First-principles data

Q: What does phonons alone in PBEsol, at 300 K give for CaAu4Zn2 (I4/mmm, tetragonal)?
A: The mean free path of electrons at 300 K is 11.3 nm.

Task: estimate the phonons alone in r2SCAN, at 300 K result for MoTc2Si (Fm-3m, cubic).
Answer: mean free path of electrons at 300 K 5.1 nm

Q: What does phonons alone in PBEsol, at 300 K give for ZrGa2 (Fd-3m)?
A: The mean free path of electrons at 300 K is 22.9 nm.

Task: estimate the phonons alone in PBEsol, at 300 K result for LaAlSiH (P3m1, trigonal).
Answer: mean free path of electrons at 300 K 5.4 nm

Task: estimate the phonons alone in PBEsol, at 300 K result for Hf2Ge (I4/mcm, tetragonal).
Answer: mean free path of electrons at 300 K 9.1 nm

Q: What does phonons alone in PBEsol, at 300 K give for LiTcGa2 (I4/mmm, tetragonal)?
A: The mean free path of electrons at 300 K is 22.1 nm.

Q: What does phonons alone in PBEsol, at 300 K give for Hf2AlB2 (P-6m2, hexagonal)?
A: The mean free path of electrons at 300 K is 10.7 nm.

Q: What does phonons alone in PBEsol, at 300 K give for C15 LaRh2 (Fd-3m, cubic)?
A: The mean free path of electrons at 300 K is 7.0 nm.

Q: What does phonons alone in PBEsol, at 300 K give for LiYSbAs (P4/nmm)?
A: The mean free path of electrons at 300 K is 22.2 nm.

Task: estimate the phonons alone in PBEsol, at 300 K result for LuRh3C (Pm-3m).
Answer: mean free path of electrons at 300 K 56.4 nm

Q: What does phonons alone in PBEsol, at 300 K give for Lu2ThS (R-3m)?
A: The mean free path of electrons at 300 K is 3.9 nm.

Task: estimate the phonons alone in PBEsol, at 300 K result for SrPdAs (P6_3/mmc, hexagonal).
Answer: mean free path of electrons at 300 K 4.5 nm

Q: What does phonons alone in PBEsol, at 300 K give for CaMg3Hg4 (Im-3m, cubic)?
A: The mean free path of electrons at 300 K is 7.1 nm.

Task: estimate the phonons alone in PBEsol, at 300 K result for MgRh2Al (Fm-3m).
Answer: mean free path of electrons at 300 K 39.6 nm

Task: estimate the phonons alone in PBEsol, at 300 K result for LaCo2NiB2 (Cmmm, orthorhombic).
Answer: mean free path of electrons at 300 K 10.2 nm

Q: What does phonons alone in PBEsol, at 300 K give for LiMgPdAl (F-43m)?
A: The mean free path of electrons at 300 K is 16.8 nm.

Task: estimate the phonons alone in PBEsol, at 300 K result for NaIr2Si2 (I4/mmm, tetragonal).
Answer: mean free path of electrons at 300 K 6.7 nm

Task: estimate the phonons alone in PBEsol, at 300 K result for SrNi2Si (P6_3/mmc, hexagonal).
Answer: mean free path of electrons at 300 K 8.6 nm

Q: What does phonons alone in PBEsol, at 300 K give for ThRuBe (P-6m2, hexagonal)?
A: The mean free path of electrons at 300 K is 4.2 nm.

Task: estimate the phonons alone in PBEsol, at 300 K result for MgRh4Al3 (Im-3m, cubic).
Answer: mean free path of electrons at 300 K 70.0 nm

Q: What does phonons alone in PBEsol, at 300 K give for CaTaN2 (R-3m, rhombohedral)?
A: The mean free path of electrons at 300 K is 2.9 nm.

Task: estimate the phonons alone in PBEsol, at 300 K result for TaMo (P4/nmm, tetragonal).
Answer: mean free path of electrons at 300 K 14.7 nm

Q: What does phonons alone in PBEsol, at 300 K give for MnP-type NiSi?
A: The mean free path of electrons at 300 K is 15.1 nm.

Task: estimate the phonons alone in PBEsol, at 300 K result for Co3Ge2Si (P-62m, hexagonal).
Answer: mean free path of electrons at 300 K 20.6 nm